Simulation summary

| Formula | Symmetry | Theory | Bulk modulus [GPa] |
|---|---|---|---|
| Hf4RuAg3 | #123 | DFT-PBEsol | 143 |
| TlIn4I5 | R-3m | WC | 22 |